Computed values

formula; symmetry; method; remark; excess enthalpy over a mechanical mixture of P63/mmc CaReH9 and P63/mmc BaReH9 [meV atom⁻¹]
BaCaRe2H18; P-3m1; r2SCAN meta-GGA; doubtful: it includes the strain energy of another functional's geometry; 3.818